DFT results

With r2SCAN+rVV10, we obtain for Te$_6$Zr$_5$(11$\bar{2}$0) surface (P$\bar{3}$m1, #164) (Zr$_3$Te$_6$ termination above Zr) an E$_{vac}$ − E$_F$ of 4.39 eV.
With r2SCAN+U+rVV10, we obtain for CaCl$_8$Mn$_3$ (R$\bar{3}$m, #166) an E$_f$ of -1.89 eV atom⁻¹.
With DFT-HSE06, we obtain for Al$_{Sn}$–Ga$_{Sn}$ in rutile O$_2$Sn (remark: shallow levels aren't counted) a lowest stable charge state q$_{min}$ of -2 e.
With DFT-r2SCAN, we obtain for AuCuS$_3$Se(001) surface (P2$_1$/m, #11) (S termination above Cu, from the bulk band edges) an ionization potential of 5.24 eV.
With r2SCAN with HSE06 band edges, we obtain for Cu$_{i}$ in CuLiO (I4/mmm, #139) an unpaired electron count at charge +1 of 0.00, an unpaired electron count at charge 0 of 1 and an unpaired electron count at charge -1 of 0.00.
Calculations on Li$_{Mg}$–Ti$_{Mg}$ in MgO (Fm$\bar{3}$m, #225) with DFT-HSE06 yield an E$_{bind}$ for Fermi energy at the valence band edge (isolated defects minus complex) of 0.59 eV, an E$_{bind}$ for Fermi energy at mid-gap (isolated defects minus complex) of 0.80 eV, an E$_{bind}$ for Fermi energy at the conduction band edge (isolated defects minus complex) of 0.08 eV and an E$_{bind}$ for neutral pair from neutral constituents (isolated defects minus complex) of 5.11 eV.
Calculations on monoclinic AgO(001) surface (O termination above 2 Ag, from the bulk band edges) with DFT-HSE06 yield an electron affinity χ of 5.64 eV.
With r2SCAN with HSE06 band edges, we obtain for C on N's site in Mg2NbN3 (C2/c) (site 8f at 0.16 0.43 0.07) (remark: further charges may be stable) an unpaired electron count at charge 0 of 1 and an unpaired electron count at charge -1 of 0.00.
Calculations on N$_{O}$–Y$_{Al}$ in α-Al$_2$O$_3$ with PBE0 (remark: N_O–Y_Al(+4) may not be converged; the host may rearrange around N_O–Y_Al(+4)) yield an E$_{bind}$ for N$_{O}^{+3}$ + Y$_{Al}^{+1}$ ⇌ (N$_{O}$–Y$_{Al}$)$^{+4}$ (isolated defects minus complex) of 0.84 eV.
Calculations on Si$_{Al}$ in CuAu-ordered AlAs$_2$Ga (P$\bar{4}$m2, #115) with DD-RSH-CAM yield a transition level ε(+1/0) measured from the VBM of 1.99 eV and a transition level ε(+1/0) measured down from the CBM of 0.02 eV.
With r2SCAN with HSE06 band edges, we obtain for Va$_{O}$ in Ba$_2$O$_5$W (Pnma, #62) (Wyckoff site 4a, x = 0, y = 0, z = 0) (remark: further charges may be stable) a transition level ε(+2/+1) measured from the VBM of 3.45 eV and a transition level ε(+2/+1) measured down from the CBM of 0.80 eV.
With DFT-r2SCAN, we obtain for Au$_2$F$_8$Mg(011) surface (P2$_1$/c, #14) (F termination above F, Au, F and F, from the bulk band edges) an electron affinity χ of 7.18 eV.
Calculations on interstitial Mo in Pr2MoB2O9 (P-1) (in the growth that favours it most) with r2SCAN with HSE06 band edges (remark: further charges may be stable) yield an E$_{form}$ at the VBM (q = 0) of 3.99 eV, an E$_{form}$ at the VBM (q = -1) of 8.05 eV and an E$_{form}$ at the VBM (q = -2) of 12.55 eV.
With DFT-r2SCAN, we obtain for chalcopyrite BeN$_2$Si(102) surface (I$\bar{4}$2d, #122) (BeN2Si termination above BeN2Si) a specific surface energy of 2.87 J/m^2.
Calculations on Ba$_2$HfO$_6$Pt(111) surface (Fm$\bar{3}$m, #225) (a half-occupied layer of Pt termination above BaO$_3$, from the bulk band edges) with DFT-r2SCAN yield an electron affinity χ of 2.30 eV.
Calculations on Si$_{Al}$ in AlGa$_3$P$_4$ (I$\bar{4}$2m, #121) (growth conditions most conducive to defect formation) with r2SCAN with HSE06 band edges yield an E$_{form}$ at the VBM (q = +1) of -1.02 eV, an E$_{form}$ at the VBM (q = 0) of 1.22 eV and an E$_{form}$ at the VBM (q = -1) of 3.86 eV.
Calculations on LaMnOSb(100) surface (P4/nmm, #129) (LaMnOSb termination above LaMnOSb) with DFT-r2SCAN yield a specific surface energy of 0.94 J/m^2.
With r2SCAN with HSE06 band edges, we obtain for P on As's site in FeAs2 (Pnnm) (in the growth that favours it most) an E$_{form}$ at the VBM (q = +2) of -0.05 eV, an E$_{form}$ at the VBM (q = +1) of -0.35 eV, an E$_{form}$ at the VBM (q = 0) of 0.20 eV and an E$_{form}$ at the VBM (q = -1) of 1.08 eV.
With r2SCAN with HSE06 band edges, we obtain for O$_{As}$ in AgAs$_2$Ga$_3$Se$_2$ (P$\bar{4}$m2, #115) a photoluminescence linewidth at 300 K for recombination of a valence-band hole with the defect in charge state 0 of 0.19 eV.
Calculations on BaO$_6$PdTe (P312, #149) with r2SCAN with HSE06 band edges (remark: only lower bounds) yield a p-type pinning level above the valence band edge of 1.38 eV and an n-type pinning energy below the conduction band minimum of -0.44 eV.
Calculations on La migration by the interstitial mechanism in HfSiO4 (I41/amd) (zircon-type, charge +3) with DFT-HSE06 yield a migration barrier along [0 0 1] of 1.93 eV.
With DFT-r2SCAN, we obtain for a disordered solid solution of GdTa$_{0.125}$Nb$_{0.875}$O$_4$ (C2/c, #15) an average first-neighbour Ta–O interatomic distance of 1.89 Å and an average first-neighbour Nb–O interatomic distance of 1.89 Å.
With r2SCAN+rVV10, we obtain for the (101) surface of In2Se5 (I4/m) (ending in Se over In, Se and Se) a directionally averaged tensile surface stress of -0.3 N/m.
Calculations on Al$_4$Pt$_4$Sr$_3$(100) surface (I$\bar{4}$3m, #217) (2 Pt termination above 2 Al) with DFT-r2SCAN yield a directionally averaged tensile surface stress of -0.2 N/m.